[transition-state theory on ωB97M-V//r²SCAN+rVV10] methylated amorphous SiO2 (a model of SiOCH), with 2.8 Si-CH3 and 1.4 OH per nm², HCOOH adsorbed, 1.45 nm² cell, gas at 10 Pa (remark: not checked against measurements; one patch of a glass that a learned potential made; the slab may have a lower form): base-10 logarithm of the equilibrium fractional coverage of the intact adsorbate at 250 °C, without reactions = -5.7
[transition-state theory on ωB97M-V//r²SCAN+rVV10] a-Si3N4 slab terminated by NH2 (4.3 nm⁻²) and NH (4.3 nm⁻²), isopropoxodimethylaluminium adsorbed, 1.16 nm² cell, gas at 10 Pa (remark: not checked against measurements; one patch of a glass that a learned potential made; the slab has a lower form): base-10 logarithm of the equilibrium fractional coverage of the intact adsorbate at 250 °C, without reactions = 0.0
[transition-state theory on r²SCAN+rVV10] clean W(110), tetrakis(dimethylamido)hafnium adsorbed on a full inhibitor layer of 1,2,4-triazole (bound by triazole → C2H3N3*; 2.7 per nm²), less one molecule per cell,, 1.48 nm² cell, gas at 10 Pa (remark: not checked against measurements; with estimated vibrations): base-10 logarithm of the equilibrium fractional coverage of the intact adsorbate at 250 °C, without reactions = 0.0
[transition-state theory on HSE06-D3(BJ)//r²SCAN+rVV10] amorphous Al2O3 with 7.2 OH/nm², methoxo(methyl)bis(methylcyclopentadienyl)hafnium adsorbed, 2.22 nm² cell, gas at 10 Pa (remark: not checked against measurements; includes a rearrangement of the surface; one patch of a glass that a learned potential made; the slab has a lower form): base-10 logarithm of the equilibrium fractional coverage of the intact adsorbate at 250 °C, without reactions = -5.5